Calculated properties

| crystal | space group | method | compression modulus [GPa] |
|---|---|---|---|
| Zr5Ga3C | P63/mcm | DFT (r2SCAN) | 119 |
| CaSb2H2F14 | P2_1/c, No. 14 | DFT (r2SCAN) | 20 |
| KAg | R-3m | DFT (r2SCAN) | 8 |
| ordered Ta2.5Nb2.5Mo | C2/m, No. 12 | DFT (r2SCAN) | 200 |
| Ba2Pd7 | R-3m, No. 166 | DFT (r2SCAN) | 98 |
| EuBN | Cmcm, No. 63 | DFT (r2SCAN) | 105 |
| Sc4Co3Cu | P4/mmm, No. 123 | r²SCAN+rVV10 | 102 |
| K3InAs2 | Ibam, No. 72 | r²SCAN+rVV10 | 19 |
| Zn2TeS | I-42d | DFT (r2SCAN) | 62 |
| La2Rh7 | R-3m | DFT (r2SCAN) | 165 |
| Sr3PbF8 | I4/mmm | r²SCAN+rVV10 | 78 |
| Na2AuBi | Cmcm, No. 63 | DFT (r2SCAN) | 26 |
| Hf2CoP | P2_1/m, No. 11 | DFT-PBEsol | 179 |
| ZrCoAs | Pnma, No. 62 | DFT (r2SCAN) | 168 |
| Ta4Nb2W3 | P-3m1, No. 164 | DFT (r2SCAN) | 230 |
| SmCrTeO6 | P-31c, No. 163 | r²SCAN+U+rVV10 | 162 |